Formula  Space group  Functional  Result
rhombohedral AuNiSn6  R-3  r2SCAN  shortest Ni–Sn distance 2.53 Å; shortest Au–Sn distance 2.82 Å
tetragonal Cs2EuH4  I4/mmm  r2SCAN+rVV10  shortest Eu–H distance 2.35 Å; shortest Cs–H distance 3.06 Å
triclinic C7H17Cl3NOTa  P-1  r2SCAN+rVV10  shortest H–C distance 1.09 Å; shortest C–O distance 1.43 Å; shortest N–C distance 1.48 Å; shortest Ta–O distance 1.83 Å; shortest Ta–Cl distance 2.36 Å
rhombohedral Mn5O8  R-3m  r2SCAN+U  shortest Mn–O distance 1.91 Å
Ba2Sr6RhIr  Fm-3m  r2SCAN  shortest Sr–Ir distance 3.00 Å; shortest Sr–Rh distance 3.03 Å; shortest Ba–Sr distance 4.27 Å
orthorhombic FeCm2SbO7  Imma  r2SCAN+U  shortest Sb–O distance 1.98 Å; shortest Fe–O distance 2.03 Å; Cm–O nearest-neighbor distance 2.24 Å
rhombohedral MoNa2Nb2S6  R32  r2SCAN  shortest Mo–S distance 2.45 Å; shortest Nb–S distance 2.47 Å; shortest Na–S distance 2.84 Å
K2Sn(NH2)6  R-3  r2SCAN  shortest N–H distance 1.02 Å; shortest Sn–N distance 2.19 Å; shortest K–N distance 2.85 Å
trigonal IrNi7Pt4  P-3m1  r2SCAN  nearest-neighbour Ni–Ni distance 2.43 Å; shortest Ni–Ir distance 2.57 Å; shortest Ni–Pt distance 2.63 Å
hexagonal B3BiF12  P63/m  r2SCAN  shortest B–F distance 1.33 Å; shortest Bi–F distance 2.39 Å
tetragonal AgCa2Sn5  I-42m  r2SCAN  shortest Ag–Sn distance 2.91 Å; nearest-neighbour Sn–Sn distance 2.98 Å; shortest Ca–Sn distance 3.30 Å
hexagonal AgCaMg  P-62m  r2SCAN  shortest Mg–Ag distance 2.88 Å; shortest Ca–Ag distance 3.15 Å
hexagonal GdInRh  P-62m  r2SCAN  shortest Rh–In distance 2.75 Å; shortest Gd–Rh distance 3.01 Å
triclinic CsF8MoPb2  P-1  r2SCAN+U  shortest Mo–F distance 2.07 Å; shortest Pb–F distance 2.38 Å; shortest Cs–F distance 2.92 Å
monoclinic Cu3O14P4Zn  P21/c  r2SCAN+U  shortest P–O distance 1.49 Å; shortest Zn–O distance 1.86 Å; shortest Cu–O distance 1.93 Å
hexagonal AuHf6Sn2  P-62m  r2SCAN  shortest Hf–Au distance 2.73 Å; shortest Hf–Sn distance 2.95 Å
hexagonal Al2CrZr6  P-62m  r2SCAN  shortest Zr–Cr distance 2.71 Å; shortest Zr–Al distance 2.98 Å
hexagonal BiLiNa2  P63/mmc  r2SCAN+rVV10  shortest Li–Bi distance 2.92 Å; nearest-neighbour Na–Na distance 3.18 Å
tetragonal Ca2Ga4PdPt3  P-4m2  r2SCAN  shortest Pt–Ga distance 2.48 Å; shortest Pd–Ga distance 2.52 Å; shortest Ca–Pt distance 3.19 Å
trigonal Pd3Ti4Zn2  P-3m1  r2SCAN  shortest Ti–Pd distance 2.57 Å; shortest Pd–Zn distance 2.65 Å
La2S3  Pnma  r2SCAN+rVV10  shortest La–S distance 2.87 Å
tetragonal CSc2SnZr  P4/mmm  r2SCAN  shortest Sc–C distance 2.26 Å; shortest Zr–C distance 2.28 Å; shortest Zr–Sn distance 3.19 Å
orthorhombic Co5Zn7Zr  Imm2  r2SCAN  nearest-neighbour Co–Co distance 2.38 Å; shortest Co–Zn distance 2.45 Å; nearest-neighbour Zn–Zn distance 2.55 Å; shortest Zr–Zn distance 2.79 Å
monoclinic F7Na2W  C2/c  r2SCAN+U  shortest W–F distance 1.94 Å; shortest Na–F distance 2.31 Å
orthorhombic PbS2  Pnnm  r2SCAN+rVV10  nearest-neighbour S–S distance 2.08 Å; shortest Pb–S distance 2.95 Å
hexagonal Bi3Ge3La10  P-62m  r2SCAN  shortest La–Ge distance 3.17 Å; nearest-neighbour La–La distance 3.18 Å; shortest La–Bi distance 3.23 Å
tetragonal Al3CrRu4  I4/mmm  r2SCAN  shortest Cr–Ru distance 2.55 Å; shortest Ru–Al distance 2.55 Å
Hf2Mn5AlB2  P4/mbm  r2SCAN  shortest Mn–B distance 2.18 Å; shortest Mn–Al distance 2.60 Å; shortest Hf–B distance 2.62 Å
tetragonal FeO7RhSr3  I4mm  r2SCAN+U  shortest Fe–O distance 1.93 Å; shortest Rh–O distance 1.93 Å; shortest Sr–O distance 2.44 Å
hexagonal As2Ba3Na3Sb  P-62m  r2SCAN+rVV10  shortest Na–As distance 3.13 Å; shortest Na–Sb distance 3.17 Å; shortest Ba–As distance 3.44 Å
tetragonal AcBr8Na5  I-4  r2SCAN+rVV10  shortest Na–Br distance 2.89 Å; shortest Ac–Br distance 3.05 Å
Ni3Pt  Pmmm  r2SCAN  nearest-neighbour Ni–Ni distance 2.41 Å; shortest Ni–Pt distance 2.57 Å